Calculated properties

Task: estimate the LAK on r2SCAN geometries result for a Ga atom (bonded to 4 O at 1.83 to 1.91 Å) in amorphous In-Ga-Zn oxide (In:Ga:Zn = 2:3:1) (defect-free, quenched sample 1) (remark: such values missed their lab check; a learned potential made the glass).
Answer: ⁷¹Ga quadrupolar coupling constant C_Q 20.8 MHz

Task: estimate the LAK on r2SCAN geometries result for a Ga atom (bonded to 4 O at 1.82 to 1.87 Å) (the highest in coupling of 3 such) in amorphous Ga2O3 (defect-free, quenched sample 2) (remark: such values missed their lab check; a learned potential made the glass).
Answer: ⁷¹Ga quadrupolar coupling constant C_Q 18.4 MHz

Task: estimate the HSE06 on r2SCAN geometries result for a Ga atom (bonded to 4 O; to 6 O without the defect; 2.32 Å from the defect) at an O vacancy (charge 0; the missing O was bonded to 4 Ga; nearest metals Ga at 1.8 Å, Ga at 2.1 Å, Ga at 2.3 Å, Ga at 2.3 Å and Ga at 3.2 Å) in indium gallium oxide (amorphous, 1 In per 2 Ga) (remark: such values missed their lab check; a learned potential made the glass).
Answer: ⁷¹Ga quadrupolar coupling constant C_Q 28.5 MHz

Q: What does DFT (r2SCAN) give for a Ga atom (bonded to 4 O at 1.82 to 1.89 Å) (the highest in coupling of 3 such) in gallium zinc oxide (amorphous, 1 Ga per 1 Zn) (defect-free, quenched sample 1) (remark: such values missed their lab check; a learned potential made the glass)?
A: The ⁷¹Ga quadrupolar coupling constant C_Q is 12.3 MHz and the quadrupolar asymmetry is 0.05.

Task: estimate the LAK on r2SCAN geometries result for a Ga atom (bonded to 4 O; 3.90 Å from the defect) at interstitial H (charge -1; as H on metal; nearest metals In at 1.9 Å, In at 2.0 Å, Zn at 3.3 Å, Zn at 3.3 Å and Ga at 3.3 Å) in amorphous InGaZnO4 (a-InGaZnO4) (remark: such values missed their lab check; a learned potential made the glass; usually not the lowest form at this charge).
Answer: ⁷¹Ga quadrupolar coupling constant C_Q 26.7 MHz

Q: What does HSE06 on r2SCAN geometries give for a Ga atom (bonded to 5 O; 3.75 Å from the defect) at an O vacancy (charge +2; the missing O was bonded to 3 In and 1 Zn; nearest metals In at 2.4 Å, In at 2.5 Å, Zn at 2.7 Å, In at 2.9 Å and Zn at 3.1 Å) in amorphous In-Ga-Zn-O (In:Ga:Zn = 5:1:6) (remark: such values missed their lab check; a learned potential made the glass)?
A: The ⁷¹Ga quadrupolar coupling constant C_Q is -6.0 MHz.

Q: What does DFT (r2SCAN) give for a Ga atom (bonded to 5 O; 4.00 Å from the defect) at interstitial H (charge +1; as a hydroxyl; nearest metals Ga at 2.4 Å, In at 2.5 Å, Ga at 2.5 Å, In at 2.6 Å and In at 3.3 Å) in indium gallium oxide (amorphous, 3 In per 1 Ga) (remark: such values missed their lab check; a learned potential made the glass)?
A: The ⁷¹Ga quadrupolar coupling constant C_Q is -14.6 MHz and the quadrupolar asymmetry is 0.89.

Q: What does LAK on r2SCAN geometries give for a Ga atom (bonded to 4 O; 3.33 Å from the defect) at an O vacancy (charge 0; the missing O was bonded to 2 Ga and 1 Zn; nearest metals Zn at 1.6 Å, Ga at 1.6 Å, Ga at 1.6 Å, Ga at 3.1 Å and Ga at 3.3 Å) in amorphous In-Ga-Zn oxide (In:Ga:Zn = 1:2:1) (remark: such values missed their lab check; a learned potential made the glass)?
A: The ⁷¹Ga quadrupolar coupling constant C_Q is -7.8 MHz.

Q: What does DFT (r2SCAN) give for a Ga atom (bonded to 4 O; 2.33 Å from the defect) at interstitial H (charge -1; as a hydroxyl; nearest metals Ga at 2.3 Å, Zn at 2.8 Å, Ga at 3.0 Å, Ga at 3.1 Å and Ga at 3.1 Å) in gallium zinc oxide (amorphous, 5 Ga per 1 Zn) (remark: such values missed their lab check; a learned potential made the glass; metals trap two of the electrons, and in HSE06 such forms are almost never as stable as charge +1)?
A: The ⁷¹Ga quadrupolar coupling constant C_Q is 16.9 MHz and the quadrupolar asymmetry is 0.60.

Task: estimate the DFT (r2SCAN) result for a Ga atom (bonded to 5 O; 3.89 Å from the defect) at an O vacancy holding two H (charge 0; as two H on metals; the missing O was bonded to 3 In and 1 Zn; nearest metals In at 2.0 Å, In at 2.2 Å, In at 2.3 Å, Zn at 3.1 Å and Ga at 3.6 Å) in amorphous In-Ga-Zn-O (In:Ga:Zn = 2:1:1) (remark: such values missed their lab check; a learned potential made the glass).
Answer: ⁷¹Ga quadrupolar coupling constant C_Q 18.4 MHz and quadrupolar asymmetry 0.16

Q: What does HSE06 on r2SCAN geometries give for a Ga atom (bonded to 4 O at 1.84 to 1.89 Å) (the lower in coupling of 2 such) in amorphous In-Ga-Zn-O (In:Ga:Zn = 2:1:3) (defect-free, quenched sample 2) (remark: such values missed their lab check; a learned potential made the glass)?
A: The ⁷¹Ga quadrupolar coupling constant C_Q is -10.9 MHz.

Task: estimate the DFT (r2SCAN) result for a Ga atom (bonded to 5 O at 1.83 to 2.13 Å) in amorphous In-Ga-Zn-O (In:Ga:Zn = 4:1:1) (defect-free, quenched sample 2) (remark: such values missed their lab check; a learned potential made the glass).
Answer: ⁷¹Ga quadrupolar coupling constant C_Q -25.0 MHz and quadrupolar asymmetry 0.68

Q: What does DFT (r2SCAN) give for a Ga atom (bonded to 4 O; to 5 O without the defect; 3.35 Å from the defect) at an O vacancy holding one H (charge -1; as H on metal; the missing O was bonded to 1 In, 1 Ga and 2 Zn; nearest metals Ga at 1.5 Å, In at 1.9 Å, Zn at 2.2 Å, In at 3.0 Å and In at 3.6 Å) in amorphous In-Ga-Zn-O (In:Ga:Zn = 2:1:2) (remark: such values missed their lab check; a learned potential made the glass; metals trap two of the electrons, and in HSE06 such forms are almost never as stable as charge +1)?
A: The ⁷¹Ga quadrupolar coupling constant C_Q is -20.4 MHz and the quadrupolar asymmetry is 0.43.

Q: What does HSE06 on r2SCAN geometries give for a Ga atom (bonded to 4 O at 1.82 to 1.86 Å) in amorphous In-Ga-Zn-O (In:Ga:Zn = 1:1:2) (defect-free, quenched sample 1) (remark: such values missed their lab check; a learned potential made the glass)?
A: The ⁷¹Ga quadrupolar coupling constant C_Q is 11.7 MHz.

Task: estimate the HSE06 on r2SCAN geometries result for a Ga atom (neighbours O at 1.84, 1.88 and 1.93 Å; H at 1.59 Å; nearest metal Zn at 3.02 Å; 1.59 Å from the defect) at interstitial H (charge -1; as H on metal; nearest metals Ga at 1.6 Å, In at 2.2 Å, Zn at 2.5 Å, In at 3.4 Å and Ga at 3.5 Å) in amorphous In-Ga-Zn-O (In:Ga:Zn = 1:1:4) (remark: such values missed their lab check; a learned potential made the glass; usually not the lowest form at this charge; includes a lasting rearrangement of the glass).
Answer: ⁷¹Ga quadrupolar coupling constant C_Q 29.6 MHz and quadrupolar asymmetry 0.65

Q: What does DFT (r2SCAN) give for a Ga atom (bonded to 5 O; to 4 O without the defect; 3.01 Å from the defect) at an O vacancy holding two H (charge +2; as one H on metal and a hydroxyl; the missing O was bonded to 3 In and 1 Ga; nearest metals Ga at 1.7 Å, In at 2.3 Å, In at 2.6 Å, In at 2.9 Å and In at 3.3 Å) in amorphous In-Ga-Zn-O (In:Ga:Zn = 3:1:1) (remark: such values missed their lab check; a learned potential made the glass; the sign means little, as η is near 1)?
A: The ⁷¹Ga quadrupolar coupling constant C_Q is -16.0 MHz and the quadrupolar asymmetry is 0.93.

Q: What does DFT (r2SCAN) give for a Ga atom (bonded to 5 O; 3.57 Å from the defect) at interstitial H (charge -1; as a hydroxyl; nearest metals Ga at 2.5 Å, Ga at 2.5 Å, Zn at 2.9 Å, Ga at 3.0 Å and Ga at 3.2 Å) in gallium zinc oxide (amorphous, 2 Ga per 1 Zn) (remark: such values missed their lab check; a learned potential made the glass; metals trap two of the electrons, and in HSE06 such forms are almost never as stable as charge +1; includes a lasting rearrangement of the glass)?
A: The ⁷¹Ga quadrupolar coupling constant C_Q is 15.8 MHz and the quadrupolar asymmetry is 0.53.

Task: estimate the r2SCAN with semicore states result for a Ga atom (bonded to 4 O at 1.83 to 1.93 Å) in amorphous In-Ga-Zn-O (In:Ga:Zn = 2:2:1) (defect-free, quenched sample 8) (remark: such values missed their lab check; a learned potential made the glass).
Answer: ⁷¹Ga quadrupolar coupling constant C_Q 13.4 MHz

Task: estimate the LAK on r2SCAN geometries result for a Ga atom (bonded to 4 O; 3.43 Å from the defect) at an O vacancy (charge 0; the missing O was bonded to 1 Ga and 2 Zn; nearest metals Ga at 1.6 Å, Zn at 1.7 Å, Zn at 1.8 Å, In at 3.0 Å and Ga at 3.4 Å) in amorphous In-Ga-Zn-O (In:Ga:Zn = 5:1:3) (remark: such values missed their lab check; a learned potential made the glass).
Answer: ⁷¹Ga quadrupolar coupling constant C_Q -10.7 MHz

Q: What does LAK on r2SCAN geometries give for a Ga atom (bonded to 4 O at 1.86 to 1.90 Å) in amorphous In-Ga-Zn oxide (In:Ga:Zn = 1:3:2) (defect-free, quenched sample 2) (remark: such values missed their lab check; a learned potential made the glass)?
A: The ⁷¹Ga quadrupolar coupling constant C_Q is -17.0 MHz.

Q: What does LAK on r2SCAN geometries give for a Ga atom (bonded to 4 O; 2.31 Å from the defect) at interstitial H (charge +1; as a hydroxyl; nearest metals Ga at 2.3 Å, Ga at 2.5 Å, In at 2.7 Å, In at 3.1 Å and In at 3.3 Å) in amorphous In-Ga oxide (In:Ga = 2:1) (remark: such values missed their lab check; a learned potential made the glass; includes a lasting rearrangement of the glass)?
A: The ⁷¹Ga quadrupolar coupling constant C_Q is -19.5 MHz.

Q: What does DFT (r2SCAN) give for a Ga atom (bonded to 4 O; 2.99 Å from the defect) at an O vacancy holding one H (charge -1; as H on metal; the missing O was bonded to 3 In; nearest metals In at 1.7 Å, In at 2.1 Å, In at 2.3 Å, Ga at 3.0 Å and Zn at 3.1 Å) in amorphous In-Ga-Zn-O (In:Ga:Zn = 4:2:3) (remark: such values missed their lab check; a learned potential made the glass; it may ionize in a larger cell; metals trap two of the electrons, and in HSE06 such forms are almost never as stable as charge +1)?
A: The ⁷¹Ga quadrupolar coupling constant C_Q is 6.6 MHz and the quadrupolar asymmetry is 0.84.

Q: What does LAK on r2SCAN geometries give for a Ga atom (bonded to 5 O; 3.10 Å from the defect) at interstitial H (charge -1; as H on metal; nearest metals Ga at 1.7 Å, In at 2.3 Å, Ga at 2.5 Å, In at 2.8 Å and In at 3.1 Å) in amorphous In-Ga oxide (In:Ga = 1:5) (remark: such values missed their lab check; a learned potential made the glass; usually not the lowest form at this charge)?
A: The ⁷¹Ga quadrupolar coupling constant C_Q is 11.1 MHz.

Q: What does HSE06 on r2SCAN geometries give for a Ga atom (bonded to 4 O; 3.27 Å from the defect) at interstitial H (charge -1; as H on metal; nearest metals Zn at 1.6 Å, Zn at 1.8 Å, Ga at 2.8 Å, Ga at 2.9 Å and Ga at 3.1 Å) in gallium zinc oxide (amorphous, 1 Ga per 2 Zn) (remark: such values missed their lab check; a learned potential made the glass; usually not the lowest form at this charge)?
A: The ⁷¹Ga quadrupolar coupling constant C_Q is 7.1 MHz.

Task: estimate the HSE06 on r2SCAN geometries result for a Ga atom (bonded to 5 O; 3.89 Å from the defect) at interstitial H (charge -1; as H on metal; nearest metals Ga at 1.8 Å, In at 1.8 Å, Zn at 2.9 Å, In at 3.0 Å and In at 3.3 Å) in amorphous In-Ga-Zn-O (In:Ga:Zn = 3:1:2) (remark: such values missed their lab check; a learned potential made the glass; usually not the lowest form at this charge).
Answer: ⁷¹Ga quadrupolar coupling constant C_Q 4.1 MHz

Task: estimate the HSE06 on r2SCAN geometries result for a Ga atom (bonded to 4 O; 2.89 Å from the defect) at interstitial H (charge -1; as a hydroxyl; nearest metals Zn at 2.4 Å, Zn at 2.4 Å, Zn at 2.4 Å, Ga at 2.9 Å and Zn at 2.9 Å) in gallium zinc oxide (amorphous, 1 Ga per 5 Zn) (remark: such values missed their lab check; a learned potential made the glass; metals trap two of the electrons, and in HSE06 such forms are almost never as stable as charge +1).
Answer: ⁷¹Ga quadrupolar coupling constant C_Q 15.0 MHz

Task: estimate the LAK on r2SCAN geometries result for a Ga atom (bonded to 4 O; 3.54 Å from the defect) at an O vacancy holding one H (charge +1; as H on metal; the missing O was bonded to 2 Ga and 1 Zn; nearest metals Ga at 1.8 Å, Zn at 2.3 Å, Ga at 2.3 Å, Zn at 3.1 Å and Ga at 3.1 Å) in amorphous In-Ga-Zn oxide (In:Ga:Zn = 1:3:6) (remark: such values missed their lab check; a learned potential made the glass).
Answer: ⁷¹Ga quadrupolar coupling constant C_Q 13.6 MHz